Calculated properties

compound  space group  theory  result
Sr3Mg7In4  C2/m  DFT-r2SCAN  electrons per atom (filled shells, In 5s) 1.7; band centre from the Fermi level (filled shells, In 5s) -5.50 eV; electrons per atom (filled shells, In 5p) 3.7; band centre from the Fermi level (filled shells, In 5p) -1.61 eV
orthorhombic SrAg10Zn2 intermetallic  Fmmm  DFT-r2SCAN  mean Bader basin volume (Sr) 19.0 Å³; mean Bader basin volume (Ag) 19.4 Å³; mean Bader basin volume (Zn) 14.5 Å³